{"formula": "gaseous PtS2", "case": "name: platinum disulfide", "xc": "binary-encounter-Bethe (BEB) theory on G0W0 levels//ωB97X-D3(BJ)", "remark": "not checked against measurements; spin-contaminated", "peak total electron-impact ionization cross section [Å²]": 13.8, "electron energy at the peak of the ionization cross section [eV]": 67}
{"formula": "gaseous BCl2(NHtBu)", "case": "name: (tert-butylamino)dichloroborane", "xc": "binary-encounter-Bethe (BEB) theory on Hartree-Fock orbitals with an ωB97M-V threshold", "remark": "this method missed its lab check", "peak total electron-impact ionization cross section [Å²]": 19.8}
{"formula": "gaseous Si(CH2Ph)Cl3", "case": "name: (benzyl)trichlorosilane", "xc": "binary-encounter-Bethe (BEB) theory on Hartree-Fock orbitals with an ωB97M-V threshold", "remark": "this method missed its lab check", "peak total electron-impact ionization cross section [Å²]": 25.8}
{"formula": "gaseous NFCl2", "case": "name: dichlorofluoroamine", "xc": "binary-encounter-Bethe (BEB) theory on G0W0 levels//ωB97X-D3(BJ)", "remark": "this method missed its lab check", "peak total electron-impact ionization cross section [Å²]": 9.19}
{"formula": "gaseous WCl2Br", "case": "name: bromodichlorotungsten", "xc": "binary-encounter-Bethe (BEB) theory on G0W0 levels//ωB97X-D3(BJ)", "remark": "not checked against measurements", "peak total electron-impact ionization cross section [Å²]": 16.5, "electron energy at the peak of the ionization cross section [eV]": 66}
{"formula": "gaseous SiH3(NEt2)", "case": "name: (diethylamino)silane", "xc": "binary-encounter-Bethe (BEB) theory on G0W0 levels//ωB97X-D3(BJ)", "remark": "this method missed its lab check", "peak total electron-impact ionization cross section [Å²]": 18.6}
{"formula": "gaseous SiCl2(AsH3)", "case": "name: (arsine)dichlorosilicon", "xc": "binary-encounter-Bethe (BEB) theory on G0W0 levels//ωB97X-D3(BJ)", "remark": "this method missed its lab check", "peak total electron-impact ionization cross section [Å²]": 16.3}
{"formula": "gaseous RuCl2(NH2)", "case": "name: amidodichlororuthenium", "xc": "binary-encounter-Bethe (BEB) theory on G0W0 levels//ωB97X-D3(BJ)", "remark": "not checked against measurements", "peak total electron-impact ionization cross section [Å²]": 15.9, "electron energy at the peak of the ionization cross section [eV]": 72}
{"formula": "gaseous HfCl3(NSi2H6)", "case": "name: trichloro(disilylamido)hafnium", "xc": "binary-encounter-Bethe (BEB) theory on G0W0 levels//ωB97X-D3(BJ)", "remark": "not checked against measurements", "peak total electron-impact ionization cross section [Å²]": 24.4, "electron energy at the peak of the ionization cross section [eV]": 68}
{"formula": "gaseous BH(NMe3)", "case": "name: hydrido(trimethylamine)boron", "xc": "binary-encounter-Bethe (BEB) theory on Hartree-Fock orbitals with an ωB97M-V threshold", "remark": "this method missed its lab check; a ground state's spin is unsure", "peak total electron-impact ionization cross section [Å²]": 13.7}
{"formula": "gaseous BEt3", "case": "name: triethylborane", "xc": "binary-encounter-Bethe (BEB) theory on Hartree-Fock orbitals with an ωB97M-V threshold", "remark": "this method missed its lab check", "peak total electron-impact ionization cross section [Å²]": 18.9}
{"formula": "gaseous [InBr3]2", "case": "name: indium tribromide dimer", "xc": "binary-encounter-Bethe (BEB) theory on Hartree-Fock orbitals with an ωB97M-V threshold", "remark": "this method missed its lab check", "peak total electron-impact ionization cross section [Å²]": 28.7}
{"formula": "gaseous SiBrI", "case": "name: bromoiodosilylene", "xc": "binary-encounter-Bethe (BEB) theory on G0W0 levels//ωB97X-D3(BJ)", "remark": "this method missed its lab check", "peak total electron-impact ionization cross section [Å²]": 13.7}
{"formula": "gaseous InCl(NMe2)2", "case": "name: chlorobis(dimethylamido)indium", "xc": "binary-encounter-Bethe (BEB) theory on G0W0 levels//ωB97X-D3(BJ)", "remark": "this method missed its lab check", "peak total electron-impact ionization cross section [Å²]": 25.0}
{"formula": "gaseous GaBr2", "case": "name: gallium dibromide", "xc": "binary-encounter-Bethe (BEB) theory on G0W0 levels//ωB97X-D3(BJ)", "remark": "this method missed its lab check", "peak total electron-impact ionization cross section [Å²]": 11.7}
{"formula": "gaseous In(PH3)", "case": "name: (phosphine)indium", "xc": "binary-encounter-Bethe (BEB) theory on Hartree-Fock orbitals with an ωB97M-V threshold", "remark": "this method missed its lab check", "peak total electron-impact ionization cross section [Å²]": 10.5}